DFT results

BLYP predicts that GaNiPt4 in Cmmm, no. 65 (spins ferromagnetic) has a density of states within about 0.4 eV of the Fermi level of 0.818 states/eV per atom, a spin polarisation near the Fermi level of -14.53 % and a largest spin moment on one atom of 0.472 μB.